crystal  space group  system  functional  result
Ag2BeSiO4  Pca21  Va(O)[0], in the oxygen-rich limit  HSE06  formation energy 4.1 eV
NiCu2Al3  P-3m1  -  r²SCAN  formation energy -0.4 eV per atom
TbNi2P  Pnma  -  r²SCAN  density 8.82 g/cm³; energy above competing phases 147 meV/atom; states at Fermi level 0.34 per eV per atom
Si2PNCl2  P3  -  r²SCAN  bulk modulus 10 GPa
Mn3In3TiSbO12  R3  -  r²SCAN+U  shear modulus 71 GPa; Young's modulus 186 GPa
KVO3 (potassium metavanadate)  Pbcm  -  r²SCAN+U+rVV10  shear modulus 15 GPa; Young's modulus 39 GPa
monoclinic gallium telluride  -  -  r²SCAN+D4  shear modulus 14 GPa; Young's modulus 35 GPa
Cs2NaSbCl6 double perovskite  -  -  r²SCAN+rVV10  density 3.41 g/cm³; energy above competing phases -4 meV/atom; cohesive energy 3.19 eV/atom
BaYAuTe3  Cmcm  -  HSE06 with spin-orbit coupling  excess of the least direct gap over the band gap by HSE06 with spin-orbit coupling 0.31 eV; narrowing of HSE06's band gap by spin-orbit coupling 0.21 eV
Ni2RuPt4Ag2  P-3m1  -  r²SCAN  bulk modulus 200 GPa
BiMoO4Cl  C2/m  -  r²SCAN+D4  formation energy -1.8 eV per atom
Y3Ru2In  Cmcm  (110) facet  RPBE  adsorption energy of whole N2 in RPBE -0.93 eV
Cd2Nb2O7 (cadmium pyroniobate)  Ima2  (100) facet  r²SCAN  surface energy 1.2 J/m²
AgPd7O12  P2/m  -  r²SCAN  bulk modulus 196 GPa
Tl3TaO4  Pmn21  -  HSE06  calculated band gap 3.0 eV
CaAgAsO4  Cmcm  -  the study of doping limits (r²SCAN, against HSE06's band edges)  p-type doping limit above the valence-band top 0.65 eV; n-type doping limit below the conduction-band bottom 1.27 eV; lower doping limit 0.65 eV
LuYO2(O2)  P21/m  -  r²SCAN+rVV10  magnetic moment 0.0 μB per atom
AgAuSc2O4  P2/c  -  r²SCAN+rVV10  density 6.98 g/cm³; energy above competing phases 10 meV/atom; cohesive energy 5.86 eV/atom
Heusler Fe2TiAl  -  compare: mixture  GGA-PBEsol  band gap in PBEsol 0.00 eV
BeMoN2  R3m  -  r²SCAN  volume 9 Å³ per atom
KPt4Si4  I422  -  r²SCAN  shear modulus 29 GPa; Young's modulus 82 GPa
GeSb2Se4  R3m  -  r²SCAN+rVV10  density 5.78 g/cm³; energy above competing phases 45 meV/atom; cohesive energy 3.15 eV/atom
Pr2NiSb2  I-42d  (100) surface, no spin  r²SCAN+rVV10  work function 3.6 eV
Sn3V4O16  C2/m  -  r²SCAN  volume 14 Å³ per atom